crystal  symmetry  system  method  defect formation enthalpy ΔH_f [eV]
HfSn4S3Se7  P3m1  neutral Se vacancy (site 7 of 7), 45-atom cell, from the pure elements  r2SCAN+D3(BJ)  1.6